First-principles data

Crystal & Space group & Case & Method & Remark & Result & expt. \\
\hline
B2 CoAl & - & neutral cobalt on the aluminum site, 32-atom supercell & r2SCAN meta-GGA & - & mean density of states in a window of roughly ±0.4 eV centred on EF 0.437 states/eV per atom; DOS spin polarization near EF 27.84 %; net μ_spin per cell 6.715 μ_B; largest local spin magnetic moment μ_spin 2.179 μ_B & - \\
S4 Ta1 W1 & - & two-dimensional (2D) nanosheet & LDA+SOC & - & mean density of states in a window of roughly ±0.4 eV centred on EF 0.430 states/eV per atom & - \\
Al3 C3 Zn1 & R3m, No. 160 & - & GGA-PBEsol & doubtful & mean density of states in a window of roughly ±0.4 eV centred on EF 0.387 states/eV per atom & - \\
As2 Ba1 Mn2 & I4/mmm, No. 139 & - & GGA-PBEsol & doubtful: the average over energy may be far from the value at the Fermi level itself, and can even change the other way & mean density of states in a window of roughly ±0.4 eV centred on EF 0.404 states/eV per atom & - \\
RuNiAgAl2 & I4mm & neutral Al-on-Ag antisite, 25-atom cell & r2SCAN meta-GGA & - & mean density of states in a window of roughly ±0.4 eV centred on EF 0.412 states/eV per atom & - \\
Au & Fm-3m, No. 225 & neutral gold vacancy, 27-atom supercell & rVV10 & doubtful & mean density of states in a window of roughly ±0.4 eV centred on EF 0.262 states/eV per atom & - \\
Nb2WVO8 & P2/m & F substituting for O (next to 2 Nb and 1 W), 1 in 16 & r2SCAN meta-GGA & - & mean density of states in a window of roughly ±0.4 eV centred on EF 0.362 states/eV per atom; DOS spin polarization near EF 19.89 %; net μ_spin per cell 2.298 μ_B; largest local spin magnetic moment μ_spin 1.154 μ_B & - \\
TiCrN2 & P4/mmm & Ni substituting for Cr, 1 in 8 & r2SCAN meta-GGA & - & mean density of states in a window of roughly ±0.4 eV centred on EF 0.325 states/eV per atom; DOS spin polarization near EF -30.06 %; largest local spin magnetic moment μ_spin 2.768 μ_B & - \\
MnP-type PtSi & - & (010)-oriented surface, slab thickness = 7.2 Å & DFT-LDA & - & mean density of states in a window of roughly ±0.4 eV centred on EF 0.390 states/eV per atom & - \\
W2Ta2S3TeSe4 & P3m1 & - & r2SCAN meta-GGA & - & mean density of states in a window of roughly ±0.4 eV centred on EF 0.402 states/eV per atom & - \\
marcasite-type CrSb2 & - & - & SCAN & not the ground state & mean density of states in a window of roughly ±0.4 eV centred on EF 0.272 states/eV per atom; DOS spin polarization near EF -10.42 %; largest local spin magnetic moment μ_spin 3.305 μ_B & ordered moment 1.94 μB (marcasite/loellingite type, for Cr, 4 K, neutron diffraction) \\
La3Co4Sn13 & Pm-3n & neutral Sn-on-Co antisite, 40-atom cell & DFT-LDA & - & mean density of states in a window of roughly ±0.4 eV centred on EF 0.456 states/eV per atom & - \\
Br5 Cl1 K2 W1 & I4mm, No. 107 & - & GGA-PBE & doubtful & mean density of states in a window of roughly ±0.4 eV centred on EF 0.764 states/eV per atom & - \\
Hf1 Si4 Ti1 & F222, No. 22 & - & r2SCAN meta-GGA & - & mean density of states in a window of roughly ±0.4 eV centred on EF 0.323 states/eV per atom & - \\
NaCl-type LaS & - & - & revTPSS & - & mean density of states in a window of roughly ±0.4 eV centred on EF 0.527 states/eV per atom & - \\
1T-TiTe2 & - & substitutional iodine on the tellurium site, 1/18 substitution & TPSS & - & mean density of states in a window of roughly ±0.4 eV centred on EF 0.509 states/eV per atom & - \\
Mo1 Nb1 S8 W2 & Pmm2, No. 25 & neutral sulfur vacancy (next to 2 Mo and 1 W), 24-atom supercell & PBE+D3(BJ) & - & mean density of states in a window of roughly ±0.4 eV centred on EF 0.299 states/eV per atom & - \\
Co2 Fe2 Ni7 Pt1 & Pmm2, No. 25 & - & AM05 & - & mean density of states in a window of roughly ±0.4 eV centred on EF 1.032 states/eV per atom; DOS spin polarization near EF -54.17 %; largest local spin magnetic moment μ_spin 2.844 μ_B & - \\
Al3 Cu2 & P-3m1, No. 164 & substitutional mercury on the aluminum site (11-fold site), +1.6% biaxial strain in the (0001) plane, 1/27 doping & DFT-LDA & - & mean density of states in a window of roughly ±0.4 eV centred on EF 0.289 states/eV per atom & - \\
FeIn2S4 & I41/amd & - & GGA-PBEsol & - & mean density of states in a window of roughly ±0.4 eV centred on EF 0.380 states/eV per atom; DOS spin polarization near EF -91.30 %; largest local spin magnetic moment μ_spin 3.054 μ_B & - \\
Hf5 N5 O1 S1 & Cm, No. 8 & - & SCAN & - & mean density of states in a window of roughly ±0.4 eV centred on EF 0.099 states/eV per atom & - \\
Ag2 Cu1 Sn1 & Pmm2, No. 25 & substitutional gold on the silver site (site 1 of 3), doped with 12.5% gold & PW91 & - & mean density of states in a window of roughly ±0.4 eV centred on EF 0.261 states/eV per atom & - \\
C15 CaPt2 & Fd-3m & In substituting for Pt, 1 in 16 & r²SCAN+rVV10 & - & mean density of states in a window of roughly ±0.4 eV centred on EF 0.512 states/eV per atom & - \\
Ge7C & C2/m & - & GGA-PBEsol & - & mean density of states in a window of roughly ±0.4 eV centred on EF 0.123 states/eV per atom & - \\